Mn₃Al₄Si₃ [Im3̄m] | r2SCAN | heat of formation: 0.10 eV atom⁻¹
Cs₂Ba₂TiNb₂O₁₀ [Cmcm] | r2SCAN | heat of formation: -3.00 eV atom⁻¹
In₅Zr₅Nb₄N₆ [P3m1] | r2SCAN | heat of formation: -1.08 eV atom⁻¹
alpha-quartz BeF₂ | r2SCAN+rVV10 | heat of formation: -3.52 eV atom⁻¹; vs experiment: formation enthalpy = -1026.8 kJ/mol (quartz type, 298 K)
Fe₂GaTe [P6̄2m] | r2SCAN | heat of formation: 0.14 eV atom⁻¹
CoTe₃ [Pnnm] | r2SCAN+rVV10 | heat of formation: -0.12 eV atom⁻¹
Sc₂Sn₅O₁₃ [P1̄] | HSE06 | heat of formation: -2.17 eV atom⁻¹
MoGa₆Al₇Sb₆As₇Se [P1] | r2SCAN+rVV10 | heat of formation: -0.25 eV atom⁻¹
Ti₃Fe₃AlSb₃ [Imm2] | r2SCAN | heat of formation: -0.23 eV atom⁻¹
LaRu₂ZnP [P4/nmm] | r2SCAN | heat of formation: -0.76 eV atom⁻¹
LaPd3Al2 [P6/mmm] | r2SCAN | heat of formation: -0.90 eV atom⁻¹
Be₄Sb₂Te₃ [P4̄m2] | r2SCAN | heat of formation: -0.27 eV atom⁻¹